Calculated properties

hybrid DFT (HSE06) gives barium hafnium tin sulfide (Ba$_2$HfSnS$_6$) in Pmn2$_1$, No. 31 a calculated band-gap energy of 2.20 eV.